DFT results

## monoclinic Cu2BaSiTe3Se (Cm)
r2SCAN results
wavenumber of the lowest-lying optical phonon at the Brillouin zone centre (negative if imaginary): 24.01 cm⁻¹